Computed values

Within r2SCAN, for the best-conducting or the mean polarisation, C16 NiZr2 is found to have a lowest plasmon excitation energy (polarization-averaged or polarized along the best-conducting direction) of 16.80 eV.
cubic GaPdLi2 (F-43m, no. 216) was studied in r²SCAN, where its degree of current spin polarization (negative when minority-spin dominated) equals 0.00 %, its minimum plasma energy ħω_p over all directions equals 7.60 eV, its ħω_p (largest principal component) equals 7.60 eV, its resistivity–mean free path product equals 8.3 10⁻¹⁶ Ω m², its resistivity times electron mean free path along the axis where the product is smallest equals 8.3 10⁻¹⁶ Ω m² and its resistivity scaling figure of merit ρ0 × λ (worst axis) equals 8.3 10⁻¹⁶ Ω m².